compound & functional & remark & ε$_s$ \\
\hline
Si$_{29.9}$B$_{4.1}$O$_{66}$ glass & r2SCAN meta-GGA & a learned potential made the glass & 3.53 \\
Al$_{20.2}$Zr$_{8.8}$Si$_{5.9}$Hf$_{1.8}$O$_{63.3}$ glass & r2SCAN meta-GGA & a learned potential made the glass & 11.0 \\
amorphous Zr83W17 oxide & r2SCAN meta-GGA & a learned potential made the glass & 20.7 \\
gallium-germanium-selenium glass (20 at.% Ga, 16 at.% Ge and 64 at.% Se) & r2SCAN meta-GGA & a learned potential made the glass & 9.36 \\
Sn$_{21.7}$In$_{13.9}$O$_{64.3}$ glass & r2SCAN meta-GGA & a learned potential made the glass & 17.0 \\
amorphous Al39Si30K21Ca10 oxide & r2SCAN meta-GGA & a learned potential made the glass & 7.07 \\
Si$_{26.1}$La$_{8.7}$O$_{65.2}$ glass & r2SCAN meta-GGA & a learned potential made the glass & 8.17 \\
Hf$_{21.5}$Al$_{11.5}$Y$_{5.4}$O$_{48}$N$_{13.6}$ glass & r2SCAN meta-GGA & a learned potential made the glass & 16.5 \\
amorphous Hf36Al24Ti23Si17 oxide & r2SCAN meta-GGA & a learned potential made the glass & 15.5 \\
amorphous Zr32Ge5Te63 oxide & r2SCAN meta-GGA & a learned potential made the glass & 19.8 \\
Zr$_{24.3}$Si$_9$O$_{66.7}$ glass & r2SCAN meta-GGA & a learned potential made the glass & 17.2 \\
La$_{16.5}$Zr$_{9.8}$Al$_9$Hf$_{2.3}$O$_{62.4}$ glass & r2SCAN meta-GGA & a learned potential made the glass & 20.8 \\
amorphous Sb19Ge16Se43Te22 & r2SCAN meta-GGA & a learned potential made the glass & 17.6 \\
amorphous Hf51Al23Sc18Zr8 oxide & r2SCAN meta-GGA & a learned potential made the glass & 16.9 \\
Al$_{26.4}$La$_{13.6}$O$_{60}$ glass & r2SCAN meta-GGA & a learned potential made the glass & 15.1 \\
Ga$_{35.7}$Zn$_{5.3}$O$_{58.9}$ glass & r2SCAN meta-GGA & a learned potential made the glass & 11.2 \\
Al$_{31.1}$Nb$_{6.4}$O$_{62.5}$ glass & r2SCAN meta-GGA & a learned potential made the glass & 11.2 \\
amorphous Zr46La21Lu17Ba16 oxide & r2SCAN meta-GGA & a learned potential made the glass & 21.6 \\
amorphous Ta60Hf40 oxide & r2SCAN meta-GGA & a learned potential made the glass & 19.3 \\
Si$_{25.4}$Mg$_{11.9}$O$_{62.7}$ glass & r2SCAN meta-GGA & a learned potential made the glass & 5.85 \\
amorphous Zn56Ga37W7 oxide & r2SCAN meta-GGA & a learned potential made the glass & 13.9 \\
Zn$_{31}$Sn$_{12.7}$O$_{56.3}$ glass & r2SCAN meta-GGA & a learned potential made the glass & 14.4 \\
In$_{25.7}$Ga$_{11}$Zn$_{4.1}$O$_{59.2}$ glass & r2SCAN meta-GGA & a learned potential made the glass & 15.7 \\
Ga$_{27.1}$Zn$_{7.7}$Zr$_{5.7}$O$_{59.6}$ glass & r2SCAN meta-GGA & a learned potential made the glass & 12.8 \\
amorphous Sb49As9Se42 & r2SCAN meta-GGA & a learned potential made the glass & 31.1 \\
germanium-antimony-selenium glass (9 at.% Ge, 23 at.% Sb and 68 at.% Se) & r2SCAN meta-GGA & a learned potential made the glass & 15.6 \\
amorphous Al53Si27Ba20 oxide & r2SCAN meta-GGA & a learned potential made the glass & 8.24 \\
amorphous Si82Ca18 oxide & r2SCAN meta-GGA & a learned potential made the glass & 5.37 \\
amorphous Ta50Al36Ti14 oxide & r2SCAN meta-GGA & a learned potential made the glass & 14.8 \\
Ti$_{20.5}$Ta$_{11}$O$_{68.5}$ glass & r2SCAN meta-GGA & a learned potential made the glass & 24.4 \\
Hf$_{18.8}$Sc$_{17.4}$O$_{63.8}$ glass & r2SCAN meta-GGA & a learned potential made the glass & 20.5 \\
Sn$_{24.7}$Si$_{8.7}$O$_{66.7}$ glass & r2SCAN meta-GGA & a learned potential made the glass & 11.9 \\